{"formula": "monoclinic Sr2Ag2Bi2Se3S3", "sg": "Pm, #6", "case": "1 + 1 superlattice", "xc": "HSE06", "density [g/cm3]": 6.013, "average nearest-neighbor distance [Å]": 2.758, "lattice constant a [Å]": 8.579, "b [Å]": 4.154, "length of lattice vector c [Å]": 9.086, "conventional unit cell angle β [deg]": 103.1}
{"formula": "rhombohedral Cu3C", "sg": "R-3c, #167", "xc": "r2SCAN", "density [g/cm3]": 7.528, "average nearest-neighbor distance [Å]": 1.946, "lattice constant a [Å]": 4.609, "length of lattice vector c [Å]": 14.58, "average distance between Cu and its 2 nearest neighbours [Å]": 1.946}
{"formula": "BaCaZn2Bi2H2", "sg": "Pm", "case": "2 + 2 superlattice", "xc": "HSE06", "density [g/cm3]": 6.608, "average nearest-neighbor distance [Å]": 2.183, "lattice constant a [Å]": 5.114, "b [Å]": 4.570, "length of lattice vector c [Å]": 15.66, "conventional unit cell angle β [deg]": 90.27}
{"formula": "orthorhombic ordered YSn0.5Ge0.5", "sg": "Amm2, #38", "case": "1 + 1 superlattice", "xc": "r2SCAN", "density [g/cm3]": 6.090, "average nearest-neighbor distance [Å]": 2.926, "lattice constant a [Å]": 4.113, "b [Å]": 4.407, "length of lattice vector c [Å]": 11.11, "average distance between Ge and its 9 nearest neighbours [Å]": 3.075}